DFT results

MoWGeSi3 (space group #38); DFT (LDA); density of states within about 0.2 eV of the Fermi energy: 0.103 states/eV per atom
Li4Zn4Sb3P (space group P-43m); DFT-PBEsol; hole effective mass mh* harmonically averaged over directions: 0.111 m_0; polycrystalline shear modulus in the Voigt-Reuss-Hill approximation: 33.42 GPa; Young's modulus (Voigt–Reuss–Hill average): 82.33 GPa; maximum zone-centre phonon frequency ω_max of the modelled cell: 346.8 cm⁻¹; LiZnP–LiZnSb mixing energy (F-43m endmembers as reference): 26.12 meV per atom; νH: 0.232
ordered AlP0.75Sb0.25(11-20) (space group #160), 4.0 Å film; DFT-PBEsol; surface energy σ: 0.65 J m-2
Ni(001), 19.3 Å film; DFT-PBE; ⟨dNN⟩: 2.471 Å; distance between the top and bottom atomic planes of the slab: 17.48 Å; shortest nearest-neighbor distance: 2.442 Å
LiHS (space group #26), neutral vacancy on the sulfur sublattice (site 2 of 2), 24-atom cell, from the pure elements; DFT-PBEsol; E_f: 2.23 eV
SnCuAg2(010) (space group #11), 9.1 Å film; DFT-PBEsol; ⟨dNN⟩: 2.715 Å; distance between the top and bottom atomic planes of the slab: 7.089 Å; shortest nearest-neighbor distance: 2.634 Å
Mn2Fe2Pt5Ni7 (space group P2); DFT-r2SCAN; ΔEf: -0.32 eV/atom
ordered NbS1.5Te0.5 (space group #31); DFT-r2SCAN (remark: doubtful: it includes the strain energy of another functional's geometry); ΔEf: -1.03 eV/atom
wurtzite AlSb(10-10), 7.5 Å film; DFT-PBEsol; ⟨dNN⟩: 2.632 Å; distance between the top and bottom atomic planes of the slab: 5.616 Å; shortest nearest-neighbor distance: 2.593 Å
AlGaO3 (space group #161); DFT-r2SCAN (remark: doubtful: it includes the strain energy of another functional's geometry); ΔEf: -2.72 eV/atom
InGaSe2 (space group P3m1), Ge substituting for Ga (site 4 of 4), 8.33% Ge; PBEsol+D3(BJ) (remark: doubtful); total spin moment ms of the cell: 0.250 μ_B; max. atomic spin moment ms: 0.031 μ_B
MoTiLiNaO6 (space group #146); DFT-PBEsol; average volume per atom: 10.8 A^3/atom
ordered Zr0.25Ti0.75N (space group #65), neutral interstitial boron, 32-atom cell; DFT-PBE; density of states within about 0.4 eV of the Fermi energy: 0.377 states/eV per atom
Al2YLaO6 (space group #155); DFT-PBE; density: 5.813 g/cm³; ⟨dNN⟩: 2.003 Å; unit cell dimension a: 5.362 Å; length of lattice vector c: 13.00 Å; average distance between La and its 12 nearest neighbours: 2.686 Å; average distance between Y and its 12 nearest neighbours: 2.679 Å
WS2 (space group P63/mmc), sheet, 3 layers; HSE06@PBE; calculated smallest direct gap: 2.389 eV; vs experiment: bulk WS2 (P63/mmc): smallest direct gap = 1.98 eV (300 K, A exciton transition energy, exciton binding not added)
K3RbPd6Te8 (space group C2); WC; CBM effective mass: 0.46 m_0